DFT results

Task: estimate the r2SCAN+U result for monoclinic CaBi2NiO6 in #14.
Answer: quadrupole coupling size (Bi) 312 MHz, highest NQR line (Bi) 50.9 MHz, field gradient Vzz (Ni) -2.60 ×10²¹ V/m², field gradient's asymmetry (Ni) 0.57, quadrupole coupling size (Ni) 10.2 MHz and highest NQR line (Ni) 5.37 MHz

Task: estimate the r²SCAN result for cubic Sr2AlRhO6 in #225.
Answer: bulk modulus 182 GPa

Task: estimate the r²SCAN result for HfCo4Rh in F-43m.
Answer: sizes of spin moments (with spin-orbit coupling, Hf) 0.31 μB, sizes of spin moments (with spin-orbit coupling, Co) 1.87 μB, sizes of spin moments (with spin-orbit coupling, Rh) 0.73 μB and net spin moment (with spin-orbit coupling) 7.19 μB per formula unit

Task: estimate the r²SCAN result for TaPd6Sn in P4/mmm.
Answer: absorption of a small sphere in water (400 to 700 nm) 11 μm²/μm³ and absorption of a small sphere in water (700 to 1350 nm) 2.7 μm²/μm³

Q: What does r²SCAN give for monoclinic Nb2VC2 in #12?
A: The electrons per atom (filled shells, Nb 4d) is 4.0, the band centre from the Fermi level (filled shells, Nb 4d) is -3.55 eV, the electrons per atom (filled shells, V 3d) is 3.8, the band centre from the Fermi level (filled shells, V 3d) is -2.31 eV, the electrons per atom (filled shells, C 2p) is 3.2 and the band centre from the Fermi level (filled shells, C 2p) is -4.48 eV.

Q: What does r2SCAN+U+rVV10 give for monoclinic FeAmI6 in #12?
A: The mean Bader charge (Fe) is 1.04 e, the mean Bader charge (Am) is 1.64 e and the mean Bader charge (I) is -0.45 e.

Q: What does r2SCAN+U give for tetragonal Sr2YbCu2O4Cl2 in #139?
A: The field gradient Vzz (Cl) is -0.42 ×10²¹ V/m², the field gradient's asymmetry (Cl) is 0.06, the quadrupole coupling size (Cl) is 0.839 MHz and the highest NQR line (Cl) is 0.420 MHz.

Task: estimate the r2SCAN+rVV10 result for tetragonal Ca8As5Cl in #82.
Answer: energy above hull 0.0 meV/atom, cohesive energy 4.02 eV/atom and density 3.46 g/cm³